At the r2SCAN level, Sc2TiO5 in Cmcm shows an E_form of -3.67 eV atom⁻¹.